Computed values

formula & symmetry & functional & result \\
\hline
Ca$_6$Tl$_2$O & No. 225 & vdW-DF3-opt1 & V/N 26.2 Å^3/atom \\
InAl3N3P & Cm & PET-OMat-S (machine-learned potential) & V/N 15.3 Å^3/atom \\
ZrO$_5$ & No. 63 & rev-vdW-DF2 & density of states within about 0.4 eV of the Fermi energy 0.781 states/eV per atom \\
ordered MgS$_{0.2}$Se$_{0.2}$Te$_{0.6}$ & R3m & MACE-MPA-0+D3(BJ) (machine-learned potential) & V/N 29.4 Å^3/atom \\